Calculated properties

alpha-quartz SiO2 (space group #154), As_Si–C_Si center, charge 0, spin 1/2, about C1 symmetry, nucleus: O with 1 Si at 1.62 Å and 1 As at 1.73 Å, 1.73 Å from the atom with the most spin, the lower in isotropic coupling's size of 2 such
functional: r2SCAN on HSE06 geometries
remark: this charge is never the stable one; in a test radical the isotropic part was over 25% off the all-electron value
Fermi contact hyperfine coupling a_iso of ¹⁷O: -21.6 MHz
¹⁷O axial hyperfine parameter b with A∥ = a + 2b: -6.93 MHz

baddeleyite-type HfO2, Ru_Hf, charge +2, spin 1, about C1 symmetry, nucleus: O with 1 Ru at 2.11 Å, 3 Hf at 2.21 to 2.29 Å and 2 O at 2.38 to 2.39 Å, 2.11 Å from the atom with the most spin
functional: PBEsol on HSE06 geometries
Fermi contact hyperfine coupling a_iso of ¹⁷O: 0.44 MHz
¹⁷O axial hyperfine parameter b with A∥ = a + 2b: 2.59 MHz
¹⁷O quadrupolar coupling constant C_Q: -6.23 MHz
atomic spin population (Voronoi partitioning): -0.004 electrons